Simulation summary

With PBE+U, we obtain for Gd5Re2B2C5 (Cmmm) a lattice parameter a of 8.107 Å, a unit-cell edge length b of 15.29 Å and a length of lattice vector c of 3.454 Å.
Calculations on BiCu₂Sb (P6̄m2) ((0001) plane strained biaxially by -1%) with PBE yield a lattice parameter a of 4.267 Å, a length of lattice vector c of 5.223 Å, a crystal density of 9.232 g/cm^3, a nearest-neighbor distance averaged over all atoms of 2.655 Å, a minimum first-shell coordination distance d_min of Sb of 2.767 Å and a largest Sb–ligand distance in the first coordination shell of 2.767 Å.